r2SCAN meta-GGA gives Ni₃ZnAlGe₅ in Immm a heat of formation of -0.10 eV/atom.

r2SCAN meta-GGA gives Hf2Mn3Ir in R-3m a heat of formation of -0.49 eV/atom.

r2SCAN meta-GGA gives Li₂NiO₂ in P3̄m1 a heat of formation of -1.65 eV/atom.

r²SCAN+rVV10 gives MgGaTeI₂ in R3m a heat of formation of -0.90 eV/atom.

r²SCAN+rVV10 predicts that Pb₂SeS in R3̄m has a heat of formation of -0.67 eV/atom.

r²SCAN+U predicts that ZnFeGaO₄ in Imma has a heat of formation of -1.90 eV/atom.

r2SCAN meta-GGA gives YMoB₄ in Pbam a heat of formation of -0.68 eV/atom.

r²SCAN+rVV10 predicts that CdZn₃Se₄ in I4̄2m has a heat of formation of -0.80 eV/atom.